Simulation summary

harmonic transition-state theory on r²SCAN+rVV10//rev-vdW-DF2 gives the surface reaction CCHCHCHCC_ads → CCCHCHCC_ads + H_ads on single-crystal Rh(100) (remark: the same calculation in rev-vdW-DF2 missed its lab check on barriers) a log10 of the forward rate constant in s⁻¹ (200 °C) of 10.0, a log10 of the forward rate constant in s⁻¹ (300 °C) of 10.5, a log10 of the forward rate constant in s⁻¹ (400 °C) of 10.9 and a log10 of the backward rate constant in s⁻¹ (300 °C, per site at unit coverages) of 6.5.